Calculated properties

Calculations on polar orthorhombic (Pca2_1) HfO2, Ce on 6.25% of cation sites, dopants filling adjacent cation planes in turn, planes normal to the polar phase's c axis (stress-free, Hf30Ce2O64 cell, uniform polarization reversal with oxygen crossing the cation planes, through Pbcm) with DFT-r2SCAN (remark: not checked against measurements) yield an energy barrier to polarisation reversal, ΔEb of 175.4 meV per formula unit, an energy difference between the reversed and initial states at fixed dopant positions of 0.0 meV per formula unit and a spontaneous polarization Ps (half the switched charge along c) of 70.6 μC/cm2.
With DFT-PBEsol, we obtain for H(i) in c-In2O3 (charge +1) an on-site spring constant k_min of hydrogen in the most compliant direction of 2.8 eV/Å², an intermediate principal on-site spring constant k_mid of hydrogen of 3.7 eV/Å² and a H self-force constant along the stiffest principal axis of 31.6 eV/Å².
Calculations on the reaction Cl* + PH2(tBu) → PH(tBu)* + HCl (PH2(tBu) = (tert-butyl)phosphine) on Cl-terminated Si(100)-(2×1), one Cl per surface dimer atom (1.18 nm² cell) with HSE06-D3(BJ)//r2SCAN+rVV10 (remark: r2SCAN+rVV10 missed its lab check on barriers; a higher saddle may lie on the way; the saddle may be that of another motion) yield an ETS − EIS, with the adsorbed state as initial state (IS) of 0.99 eV and a transition-state energy relative to the separated reactants of 0.67 eV.
With transition-state theory on ωB97M-V//r2SCAN+rVV10, we obtain for the reaction N-H* + HfI4 → N-HfI3* + HI at a full inhibitor layer of acetylacetone (enol) (bound by Hacac + NH2* → C5H7O2* + NH3; 3.4 per nm²), less one molecule per cell, on a-Si3N4 with an areal density of 4.3 per nm² for NH2 and 4.3 per nm² for NH (1.16 nm² cell, gas at 10 Pa) (remark: not checked against measurements; from a constrained structure, not a true saddle; its edge-sharing tetrahedra may be unusually reactive; one patch of a glass that a learned potential made; the slab has a lower form; with estimated vibrations) a log10 of the site-normalised net rate (s⁻¹) at 150 °C, parallel reactions not considered of -22.1, a log10 of the site-normalised net rate (s⁻¹) at 250 °C, parallel reactions not considered of -15.6 and a log10 of the site-normalised net rate (s⁻¹) at 350 °C, parallel reactions not considered of -12.0.
With PBE0-D3(BJ)//ωB97X-D3(BJ), we obtain for dissociative electron ionisation of an isolated Ir(SiH3)(CO)3 molecule into Ir(SiH3)(CO)2⁺, neutral CO and 2 outgoing electrons (remark: not checked against measurements) a thermochemical threshold Eth(0 K) of 9.93 eV.
Calculations on an In atom (neighbours O at 2.05, 2.09, 2.13 and 2.14 Å; nearest metal Ga at 3.24 Å; 2.21 Å from the defect) at an O vacancy (charge +1; the missing O was bonded to 1 In and 2 Ga; nearest metals Ga at 1.9 Å, In at 2.2 Å, Ga at 2.6 Å, Zn at 3.2 Å and Zn at 3.3 Å) in amorphous InGaZnO4 of low density (4.75 g/cm³) with DFT-r2SCAN (remark: not checked against measurements; a learned potential made the glass; this method's Ga and In couplings were 30 to 70% too small in two measured radicals; the isotropic part lacks core polarization; this form is never the stable one in HSE06) yield a ¹¹⁵In isotropic hyperfine coupling constant of 1004 MHz, a ¹¹⁵In HFCC (smallest-magnitude principal component) of 968 MHz, a middle eigenvalue of the In-115 hyperfine matrix (ordered by magnitude) of 971 MHz and a largest-magnitude principal value of the ¹¹⁵In hyperfine tensor of 1073 MHz.
With transition-state theory on optB88-vdW//r2SCAN+rVV10, we obtain for the reaction [CH3O3S]* + MoCl5 → Cl* + [CH3O3S]MoCl4* at a full inhibitor layer of methanesulfonic acid (bound by MeSO3H → CH3SO3* + ½ H2; 5.9 per nm²) on Mo (110), bare (1.54 nm² cell, gas at 10 Pa) (remark: not checked against measurements; each molecule is taken to wait as the bound ion; from a constrained structure, not a true saddle; includes a rearrangement of the surface; the adsorbed precursor is ionized, so this holds only at about one per cell; the product can fall back, so it assumes a further step that takes 1 s; the top may be a constrained point on the way into the layer; with estimated vibrations) a log10 of the site-normalised net rate (s⁻¹) at 250 °C, parallel reactions not considered of -13.8, a log10 of the site-normalised net rate (s⁻¹) at 400 °C, parallel reactions not considered of -13.9 and a log10 of the site-normalised net rate (s⁻¹) at 550 °C, parallel reactions not considered of -13.9.
Calculations on a Mo atom (in Cl4Mo; bonded to 4 Cl, and to 2 O of the surface) of the adsorbed product of the step O-H* + MoCl5 → O-MoCl4* + HCl on hydroxylated monoclinic HfO2(-111) surface (2.3 terminal OH/nm², 2.3 bridging OH/nm²) (coverage 0.76 per nm²) with r2SCAN ΔSCF on r2SCAN+rVV10 geometries (remark: not checked against measurements; the product may have lower forms; about the mean of a spin-split line; functionals disagree widely; less sure for a transition metal in a compound) yield a core-level Mo 3d5/2 binding-energy shift (relative to Mo bonded to 6 C in gaseous hexacarbonylmolybdenum) of 1.89 eV, an initial-state part of the Mo 3d5/2 shift (relative to Mo bonded to 6 C in gaseous hexacarbonylmolybdenum) of 2.78 eV and a final-state (screening) part of the Mo 3d5/2 shift (relative to Mo bonded to 6 C in gaseous hexacarbonylmolybdenum) of -0.89 eV.
With CCSD(T)//ωB97X-D3(BJ), we obtain for the gas-phase dissociative electron attachment e⁻ + Cu(NMe2) → Cu⁻ + NMe2 (remark: not checked against measurements) a thermochemical threshold Eth(0 K) of 0.86 eV.
Calculations on the In(CH2)(CH3)2 + HCl abstraction channel of the gas-phase Cl + In(CH3)3 reaction with CCSD(T)//ωB97X-D3(BJ) yield a molar reaction enthalpy ΔrH at T = 298 K of -10.2 kJ mol⁻¹.
With r2SCAN+rVV10//rev-vdW-DF2, we obtain for CHCO(a) → CHC(a) + O(a) on the Co(0001) facet (remark: the same calculation in rev-vdW-DF2 missed its lab check) a barrier height from the adsorbed reactant to the transition state of 1.56 eV.
With DFT-HSE06, we obtain for Cl on O's site in ferroelectric LiTaO3 (R3c) (with the pure elements as reservoirs) (remark: not checked against measurements) a defect formation energy at mid-gap of 2.27 eV, a preferred defect charge q with the electron chemical potential at mid-gap of 1 e, an E_f(q = +1, EF = E_VBM) of -0.47 eV and an E_f(q = 0, EF = E_VBM) of 4.67 eV.
Calculations on an adlayer of Cp on Co/Si-terminated CoSi(100) (1.56 nm² cell) with RPBE//rev-vdW-DF2 (remark: not checked against measurements) yield an adsorbate formation energy averaged over the layer, 5.1 nm⁻², with chemical potentials set by CH4(g) and H2(g) of 7.62 eV.
Calculations on an inhibitor layer of butylsilane (bound by SiH3(nBu) + H* → SiC4H11* + H2) on amorphous Al2O3 with 7.2 OH per nm² (1.11 nm² cell) with ωB97M-V//r2SCAN+rVV10 (remark: r2SCAN+rVV10 missed its lab check on layers' densities and losses; one patch of a glass that a learned potential made; sensitive to the site; the slab has a lower form) yield a ΔE per molecule added, θ = 0 → 0.9 nm⁻² of -1.60 eV, a ΔE per molecule added, θ = 0.9 → 1.8 nm⁻² of -1.63 eV, a ΔE per molecule added, θ = 1.8 → 2.7 nm⁻² of -1.22 eV and a ΔE per molecule added, θ = 2.7 → 3.6 nm⁻² of -1.14 eV.
With B2GP-PLYP-D3(BJ)//ωB97X-D3(BJ), we obtain for the gas-phase dissociative ionization e⁻ + Hf(EtCp)(NMe2)3 → Hf(NMe2)3⁺ + EtCp + 2 e⁻ (remark: not checked against measurements) a thermochemical threshold Eth(0 K) of 9.68 eV.
Calculations on the reaction Pt(cyclo[CH2CH2CHCHCH2CHCHCH])* → Pt* + cyclo[CH2CH2CHCHCH2CHCHCH]* on Si-terminated PtSi(011) (axes b < a < c) with harmonic transition-state theory on r2SCAN+rVV10//rev-vdW-DF2 (remark: the same calculation in rev-vdW-DF2 missed its lab check on barriers; a much lower path may exist; no saddle, and the path may rise further) yield a decadic logarithm of the forward rate coefficient in s⁻¹ at 200 °C of 0.2, a decadic logarithm of the forward rate coefficient in s⁻¹ at 300 °C of 2.6 and a decadic logarithm of the forward rate coefficient in s⁻¹ at 400 °C of 4.3.